Compound, Space group, Case, Functional, Remark, Defect formation enthalpy ΔHf [eV]
PtSnTe, Pca2₁, "neutral tin monovacancy (VSn), 24-atom supercell, referenced to the pure elements", HSE06, doubtful: it includes the strain energy of another functional's geometry, 3.4
AgPd₃, Cmmm, "neutral silver monovacancy (VAg), 32-atom supercell, Ag-rich conditions", PBEsol, -, 1.4
C₃N₃Nb₂Zr₄, C2/m, "neutral carbon on the nitrogen site (CN) (site 1 of 2), 36-atom supercell, referenced to the pure elements", PBEsol, -, 1.9
Bi₂O₆Zn, P3̄1m, "neutral bismuth interstitial (Biᵢ), 27-atom supercell, referenced to the pure elements", MACE-MPA-0 (machine-learned potential), "doubtful: the cells may differ in a second way, such as a distortion that only some of them made, so their differences needn't come from the stated change", -4.5
N₂PZr₄, Cmcm, "neutral helium interstitial (Heᵢ), 28-atom supercell, referenced to the pure elements", HSE06, doubtful: it includes the strain energy of another functional's geometry, 2.9
ordered Ga₀.₇Al₀.₃, P1̄, "neutral gallium on the aluminum site (GaAl) (next to 2 Al and 10 Ga), 30-atom supercell, Ga-rich conditions", HSE06, doubtful: it includes the strain energy of another functional's geometry, 0.3
Hf₂Se₆Sn, -, "neutral selenium monovacancy (VSe) in a sheet, 36-atom supercell, referenced to the pure elements", PBEsol, -, 1.1
NbO₄Ti, Cm, "neutral oxygen monovacancy (VO) (site 8 of 9), 36-atom supercell, referenced to the pure elements", r²SCAN+rVV10, doubtful: it includes the strain energy of another functional's geometry, 6.1
IrO₄Rb₄, I4/m, "neutral oxygen monovacancy (VO), 36-atom supercell, referenced to the pure elements", HSE06, not the ground state; doubtful: it includes the strain energy of another functional's geometry, 3.6
Al₄Cu₄Mo₃, Cm, "neutral copper monovacancy (VCu) (site 1 of 4), 33-atom supercell, referenced to the pure elements", SG4, doubtful: it includes the strain energy of another functional's geometry, 1.6
Au₂Mg₄Zn, R3̄m, "neutral magnesium monovacancy (VMg) (13-fold site), 28-atom supercell, referenced to the pure elements", HSE06, doubtful: it includes the strain energy of another functional's geometry, 1.2
ordered Cd₀.₈Hg₀.₂Te, I4̄m2, "neutral cadmium monovacancy (VCd) (site 2 of 2), 30-atom supercell, referenced to the pure elements", PBEsol, -, 2.4